First-principles data

Li2MgBr3Cl (Amm2) / r2SCAN meta-GGA / average distance d_avg from Cl to the 4 nearest atoms 2.580 Å